MgB₂GeO₆ [R3̄, No. 148]
functional: PET-OMat-S (machine-learned potential)
C44: 66.94 GPa
Poisson's ratio from the Hill-averaged bulk and shear moduli: 0.229
isotropic aggregate VP: 8.395 km/s
isotropic aggregate VS: 4.977 km/s
elastic-constant Debye temperature TD: 788.3 K

MgCd₂Zn₃S₆ [P3m1, No. 156]
functional: MACE-MPA-0 (machine-learned potential)
C44: 16.33 GPa
Poisson's ratio from the Hill-averaged bulk and shear moduli: 0.338
isotropic aggregate VP: 4.720 km/s
isotropic aggregate VS: 2.334 km/s
elastic-constant Debye temperature TD: 275.7 K

BaNi3 [R-3m]
functional: PET-OMat-S (machine-learned potential)
C44: 10.23 GPa
Poisson's ratio from the Hill-averaged bulk and shear moduli: 0.313

o-MAX TiMo₂AlC₂
functional: SevenNet-0 (machine-learned potential)
C44: 57.93 GPa
Poisson's ratio from the Hill-averaged bulk and shear moduli: 0.336
isotropic aggregate VP: 6.427 km/s
isotropic aggregate VS: 3.192 km/s
elastic-constant Debye temperature TD: 462.4 K

MgLaPt2Al2 [P-3m1]
functional: SevenNet-l3i5 (machine-learned potential)
C44: 13.82 GPa
Poisson's ratio from the Hill-averaged bulk and shear moduli: 0.399
isotropic aggregate VP: 3.685 km/s
isotropic aggregate VS: 1.511 km/s
elastic-constant Debye temperature TD: 187.9 K

Ga₂Al₅Sb₇ [R3m, No. 160]
functional: PET-OMat-S+D3(BJ) (machine-learned potential)
C44: 25.05 GPa
Poisson's ratio from the Hill-averaged bulk and shear moduli: 0.270
empirically estimated Vickers hardness: 4.284 GPa
isotropic aggregate VP: 4.423 km/s
isotropic aggregate VS: 2.483 km/s
elastic-constant Debye temperature TD: 267.6 K

MgHg₅S₃Se₃ [P3m1, No. 156]
functional: PET-MAD-S 1.6+D3(BJ) (machine-learned potential)
C44: 11.90 GPa
Poisson's ratio from the Hill-averaged bulk and shear moduli: 0.380
isotropic aggregate VP: 3.189 km/s
isotropic aggregate VS: 1.405 km/s
elastic-constant Debye temperature TD: 157.6 K

Ca₂MgNSb [P4/mmm, No. 123]
functional: PET-OMat-S (machine-learned potential)
C44: 60.13 GPa
Poisson's ratio from the Hill-averaged bulk and shear moduli: 0.185
isotropic aggregate VP: 5.694 km/s
isotropic aggregate VS: 3.538 km/s
elastic-constant Debye temperature TD: 420.7 K

Bi3AlSe6 [R3m]
functional: PET-OMAD-S+D3(BJ) (machine-learned potential)
C44: 27.69 GPa
Poisson's ratio from the Hill-averaged bulk and shear moduli: 0.314

Sr₂NiCu [R3m, No. 160]
functional: MACE-MPA-0 (machine-learned potential)
C44: 7.77 GPa
Poisson's ratio from the Hill-averaged bulk and shear moduli: 0.286
isotropic aggregate VP: 3.277 km/s
isotropic aggregate VS: 1.793 km/s
elastic-constant Debye temperature TD: 190.3 K

Y₂TiInN [P4/mmm, No. 123]
functional: SevenNet-0 (machine-learned potential)
C44: 35.01 GPa
Poisson's ratio from the Hill-averaged bulk and shear moduli: 0.318
isotropic aggregate VP: 5.156 km/s
isotropic aggregate VS: 2.663 km/s
elastic-constant Debye temperature TD: 326.7 K

Mg2SeTe [R-3m]
functional: PET-MAD-S 1.6 (machine-learned potential)
C44: 37.30 GPa
Poisson's ratio from the Hill-averaged bulk and shear moduli: 0.222
isotropic aggregate VP: 4.806 km/s
isotropic aggregate VS: 2.872 km/s
elastic-constant Debye temperature TD: 331.2 K

ScIn₂N₃ [P3̄m1, No. 164]
functional: SevenNet-0 (machine-learned potential)
C44: 62.77 GPa
Poisson's ratio from the Hill-averaged bulk and shear moduli: 0.305
isotropic aggregate VP: 6.066 km/s
isotropic aggregate VS: 3.212 km/s
elastic-constant Debye temperature TD: 459.7 K

In₂SSe₂ [R3̄m, No. 166]
functional: rVV10
C44: 12.28 GPa
Poisson's ratio from the Hill-averaged bulk and shear moduli: 0.304

ZrTaPt [P4/nmm]
functional: EAM (force field)
remark: doubtful: it relaxed to a cell whose proportions differ from the given one's by over 8%
C44: 63.81 GPa
Poisson's ratio from the Hill-averaged bulk and shear moduli: 0.375
isotropic aggregate VP: 3.943 km/s
isotropic aggregate VS: 1.764 km/s
elastic-constant Debye temperature TD: 221.2 K

Sr2Zn [I4/mcm]
functional: PET-MAD-S 1.6 (machine-learned potential)
C44: 5.49 GPa
Poisson's ratio from the Hill-averaged bulk and shear moduli: 0.253
isotropic aggregate VP: 2.696 km/s
isotropic aggregate VS: 1.550 km/s
elastic-constant Debye temperature TD: 151.2 K

Ba₂NbS₂Se₂ [I4/mmm, No. 139]
functional: PET-OMat-S (machine-learned potential)
C44: 18.39 GPa
Poisson's ratio from the Hill-averaged bulk and shear moduli: 0.281
isotropic aggregate VP: 4.238 km/s
isotropic aggregate VS: 2.338 km/s
elastic-constant Debye temperature TD: 255.5 K

TiTaNb₂N₄ [P4mm, No. 99]
functional: PET-OMat-S (machine-learned potential)
C44: 68.73 GPa
Poisson's ratio from the Hill-averaged bulk and shear moduli: 0.321
isotropic aggregate VP: 6.974 km/s
isotropic aggregate VS: 3.580 km/s
elastic-constant Debye temperature TD: 542.1 K

Ga₂Al₂B₃As₇ [I4̄m2, No. 119]
functional: PET-OMAD-S (machine-learned potential)
C44: 62.61 GPa
Poisson's ratio from the Hill-averaged bulk and shear moduli: 0.254
empirically estimated Vickers hardness: 7.781 GPa
isotropic aggregate VP: 5.705 km/s
isotropic aggregate VS: 3.278 km/s
elastic-constant Debye temperature TD: 409.4 K

YPdP [P6₃/mmc, No. 194]
functional: DFT-r2SCAN
C44: 44.48 GPa
Poisson's ratio from the Hill-averaged bulk and shear moduli: 0.319
isotropic aggregate VP: 5.344 km/s
isotropic aggregate VS: 2.756 km/s
elastic-constant Debye temperature TD: 345.6 K

GeSbS₃ [R3̄, No. 148]
functional: SevenNet-l3i5+D3(BJ) (machine-learned potential)
C44: 12.21 GPa
Poisson's ratio from the Hill-averaged bulk and shear moduli: 0.323

Ni₆InSn [P6̄m2, No. 187]
functional: MACE-MPA-0 (machine-learned potential)
C44: 58.62 GPa
Poisson's ratio from the Hill-averaged bulk and shear moduli: 0.324
isotropic aggregate VP: 5.083 km/s
isotropic aggregate VS: 2.595 km/s
elastic-constant Debye temperature TD: 368.4 K

Ca₃AsFBr₂ [P4/mmm, No. 123]
functional: SevenNet-0 (machine-learned potential)
C44: 13.77 GPa
Poisson's ratio from the Hill-averaged bulk and shear moduli: 0.268
isotropic aggregate VP: 4.567 km/s
isotropic aggregate VS: 2.571 km/s
elastic-constant Debye temperature TD: 281.1 K

MgHg₃S₄ [I4̄2m, No. 121]
functional: PET-OMat-S+D3(BJ) (machine-learned potential)
C44: 25.63 GPa
Poisson's ratio from the Hill-averaged bulk and shear moduli: 0.362
isotropic aggregate VP: 3.568 km/s
isotropic aggregate VS: 1.658 km/s
elastic-constant Debye temperature TD: 190.3 K